Computed values

DFT-r2SCAN predicts that the Mössbauer signal from 121Sb nuclei in FrSb(PO<sub>4</sub>)<sub>2</sub> (space group P-3, No. 147) has a Sb Mössbauer isomer shift with respect to InSb of 9.45 mm/s, a quadrupole coupling eQV_zz at the Sb site of 0.04 mm/s, an electric field gradient V<sub>zz</sub> at Sb of -0.099 ×10²¹ V/m² and a (V<sub>xx</sub> − V<sub>yy</sub>)/V<sub>zz</sub> at the Sb site of 0.00.